Simulation summary

r2SCAN run on amorphous oxide of In and Ga in the atomic ratio 1:1, O atom (bonded to 3 In at 2.05 to 2.13 Å), quenched, defect-free, sample ID 7 (remark: such values missed their lab check; a learned potential made the glass) finished: C_Q(¹⁷O) = 5.04 MHz, electric field gradient asymmetry parameter = 0.55
DLPNO-CCSD(T)/CBS//B3LYP-D4 plus ωB97M-V/SMD solvation run on HF-induced B–O bond rupture in aqueous solution for the borosilicate glass model B(OH)₂-OSi(OH)₃, 1 extra explicit H2O, etchant concentration 1 mol/L, stepwise via adduct (remark: this method missed its lab check) finished: Gibbs energy of the third reaction intermediate (adduct) minus the summed Gibbs energies of the individual reactants at 25 °C = 44.7 kJ/mol, ΔG_PC relative to isolated reactants (T = 25 °C) = 12.3 kJ/mol
r2SCAN run on CuAu-type As₂GaIn, point defect Ptᵢ, alloy with ordered site occupancies, in the most stable geometry found along its diffusion pathway (remark: a rival form or path lies close; not checked against measurements) finished: minimum principal component of the elastic dipole tensor for q = 0 (positive = expansive) = 6.1 eV, intermediate eigenvalue of the elastic dipole tensor in charge state 0 (positive for lattice expansion) = 7.5 eV, maximum eigenvalue of the elastic dipole tensor P_ij for q = 0 (positive = expansive) = 10.0 eV
r²SCAN+rVV10 with HSE06 band edges run on Bi₃SbTe₆ (R3̄m, #166), point defect C(Te), chemically ordered alloy, 6c position with a first shell of 3 Bi at a mean radius of 3.07 Å (remark: a lower state may be missing; spin-orbit coupling matters here, and is left out; this method missed its lab check) finished: (−/2−) defect level above the top of the valence band = 0.28 eV, (−/2−) defect level below the bottom of the conduction band = 0.42 eV
r2SCAN run on P at the Σ9 (114)[1-10] symmetric tilt grain boundary in bcc W, interstitial, 1.17 solute atoms per nm² finished: minimum P–W separation = 2.40 angstrom, Bader charge q_B of the P impurity = -1.14 e, Δδ_n (normal expansion, relative to clean GB) = 0.11 angstrom
r²SCAN-D4/SMD//B3LYP-D4 with no outer waters run on the aqueous conversion of [WF2(OH)3(H2O)]⁻ (octahedral, triplet) to [WF2(OH)3]⁻ (trigonal bipyramidal, triplet), balanced by liquid water (remark: not checked against measurements) finished: standard Gibbs free energy change at 25 °C = -1.0 kJ/mol
HSE06 (relaxed in HSE06) run on O vacancy in amorphous In–Ga–Sn–O with a cation ratio In:Ga:Sn of 1:1:1 (remark: a learned potential made the glass; not checked against measurements) finished: standard deviation over sites of the lowest single-hop vacancy migration barrier, charge +2 = 0.39 eV
PBEsol on HSE06 geometries run on monoclinic ZrO2 (P21/c), Ge on Zr's site next to Ta on Zr's site, charge 0, spin 1/2, about C1 symmetry, nucleus: O with 1 Ge at 1.84 Å and 2 Zr at 2.12 to 2.16 Å, 1.84 Å from the atom with the most spin (remark: this charge is never the stable one) finished: isotropic ¹⁷O hyperfine constant A_iso = -60.3 MHz, ¹⁷O anisotropic hfi parameter (A∥ − a)/2 = -12.3 MHz, nuclear quadrupole coupling constant of ¹⁷O = -4.40 MHz, N↑ − N↓ in the atom's Voronoi cell = 0.080 electrons